formula & symmetry & system & method & remark & result \\
\hline
rhombohedral FeCo₂Ni₂(11-20) surface & R3m & film thickness 4.9 Å & DFT (r2SCAN) & - & N(E) within ~0.2 eV of EF 0.766 states/eV per atom; spin polarization near EF -62.21 %; maximum site-projected spin moment 3.252 μB \\
Y2ScAu2 & P4/mbm & - & DFT (PBEsol) & - & N(E) within ~0.2 eV of EF 1.399 states/eV per atom; elastic constant C11 92.99 GPa; elastic constant C12 98.42 GPa; elastic constant C13 72.67 GPa; elastic constant C33 104.0 GPa; elastic constant C44 28.91 GPa \\
FePt₂Ni & - & (100)-oriented film, ~9 Å thick, outermost Fe replaced by Ru & HLE17 & - & N(E) within ~0.2 eV of EF 0.902 states/eV per atom; spin polarization near EF -62.30 %; maximum site-projected spin moment 3.284 μB \\
hexagonal ordered Mg₂IrGe₀.₅Si₀.₅(11-20) surface & P-6m2 & film thickness 10.5 Å & DFT-LDA & - & N(E) within ~0.2 eV of EF 0.443 states/eV per atom \\
tetragonal SrFeCoSi₂(100) surface & I-4m2 & film thickness 11.9 Å & DFT (r2SCAN) & doubtful & N(E) within ~0.2 eV of EF 0.406 states/eV per atom; spin polarization near EF -13.67 %; maximum site-projected spin moment 2.217 μB \\
tetragonal VHfTaC₃(100) surface & I4mm & film thickness 9.4 Å & r²SCAN+rVV10 & - & N(E) within ~0.2 eV of EF 0.351 states/eV per atom \\
tetragonal Ta₃Cr(110) surface & P4/mmm & film thickness 6.7 Å & hybrid DFT (HSE06) & - & N(E) within ~0.2 eV of EF 0.845 states/eV per atom \\
BaPdAgZn & - & (11-20)-oriented film, ~9 Å thick, outermost Ag replaced by Mg & DFT (PBEsol) & doubtful & N(E) within ~0.2 eV of EF 0.504 states/eV per atom \\
cubic TiAuZn₂(110) surface & Fm-3m & film thickness 6.6 Å & DFT (r2SCAN) & - & N(E) within ~0.2 eV of EF 0.695 states/eV per atom \\
trigonal Nb₂CSSe & P3m1 & - & r²SCAN+rVV10 & - & N(E) within ~0.2 eV of EF 0.225 states/eV per atom \\
monoclinic Zr₂NiCu(010) surface & P2₁/m & film thickness 8.3 Å & hybrid DFT (HSE06) & - & N(E) within ~0.2 eV of EF 0.631 states/eV per atom \\
tetragonal HfZr₂CN₂(110) surface & I4/mmm & film thickness 11.4 Å & r²SCAN+rVV10 & - & N(E) within ~0.2 eV of EF 0.255 states/eV per atom \\
tetragonal Hf₃Sb(100) surface & I-4 & film thickness 11.1 Å & TM & - & N(E) within ~0.2 eV of EF 0.735 states/eV per atom \\
hexagonal ScAuIn & P-6m2 & - & DFT (PBEsol) & - & N(E) within ~0.2 eV of EF 0.743 states/eV per atom; average Fermi velocity 4.453 10⁵ m/s; arithmetic mean of the Voigt and Reuss shear moduli 40.15 GPa; E_Hill 106.1 GPa; elastic constant C11 187.4 GPa; elastic constant C12 109.9 GPa \\
Fe₇Ni₃ & - & (100)-oriented film, slab thickness ca. 13 Å, Miller indices {110} referred to the underlying cubic lattice & hybrid DFT (HSE06) & - & N(E) within ~0.2 eV of EF 0.356 states/eV per atom; spin polarization near EF -39.01 %; maximum site-projected spin moment 3.369 μB \\
cubic PdCuAl₂(110) surface & Fm-3m & film thickness 12.7 Å & DFT-LDA & - & N(E) within ~0.2 eV of EF 0.294 states/eV per atom \\
tetragonal ScAuAg & P4/nmm & - & r²SCAN+SOC & - & N(E) within ~0.2 eV of EF 0.311 states/eV per atom \\
tetragonal Nb₅Cu(110) surface & P4/mmm & film thickness 7.0 Å & hybrid DFT (HSE06) & - & N(E) within ~0.2 eV of EF 0.794 states/eV per atom \\
tetragonal ScZrP₂(110) surface & P4/mmm & film thickness 10.5 Å & DFT (r2SCAN) & - & N(E) within ~0.2 eV of EF 0.269 states/eV per atom \\
tetragonal Y₃AgZn₂ & P4/mmm & - & WC & - & N(E) within ~0.2 eV of EF 0.958 states/eV per atom \\
rhombohedral BaCa₂Zn₂Ga₂(11-20) surface & R-3m & film thickness 6.8 Å & DFT (r2SCAN) & - & N(E) within ~0.2 eV of EF 0.821 states/eV per atom \\
BaCu2P2 & P4/nmm & (100) surface, 4.2 Å film & DFT (PBEsol) & - & N(E) within ~0.2 eV of EF 0.460 states/eV per atom \\
orthorhombic ordered Hf₀.₅Ti₀.₅C(100) surface & Pmmn & film thickness 9.5 Å & BLYP & - & N(E) within ~0.2 eV of EF 0.351 states/eV per atom \\
Fe4Co3PtNi2 & P4mm & (110) surface, 8.0 Å film & SOGGA & - & N(E) within ~0.2 eV of EF 0.825 states/eV per atom; spin polarization near EF -57.53 %; maximum site-projected spin moment 2.940 μB \\
VWSn & I4/mmm & (101) surface, 6.2 Å film & r²SCAN+SOC & - & N(E) within ~0.2 eV of EF 0.822 states/eV per atom \\
AuAg2S2 & I4/mmm & - & DFT (PBEsol) & - & N(E) within ~0.2 eV of EF 0.197 states/eV per atom \\
tetragonal LaAg₂Zn₂(100) surface & I4/mmm & film thickness 8.5 Å & HSE12s & doubtful & N(E) within ~0.2 eV of EF 0.510 states/eV per atom \\
hexagonal CaMgIn(10-10) surface & P-62m & film thickness 13.8 Å & hybrid DFT (HSE06) & doubtful & N(E) within ~0.2 eV of EF 0.457 states/eV per atom \\
tetragonal BaZnIn₃(100) surface & I4mm & film thickness 9.4 Å & r²SCAN+rVV10 & - & N(E) within ~0.2 eV of EF 0.566 states/eV per atom \\
Hf2Nb3C2N3 & C2/m & (100) surface, 18.4 Å film & hybrid DFT (HSE06) & - & N(E) within ~0.2 eV of EF 0.311 states/eV per atom \\
hexagonal ZrTiSn(10-10) surface & P-62m & film thickness 12.9 Å & hybrid DFT (HSE06) & - & N(E) within ~0.2 eV of EF 0.606 states/eV per atom \\
Mg₂Sc₃Ni₂ & - & (110)-oriented film, ~11 Å thick, indexed on the ordered crystal's axes & DFT-LDA & - & N(E) within ~0.2 eV of EF 1.116 states/eV per atom; maximum site-projected spin moment 0.000 μB \\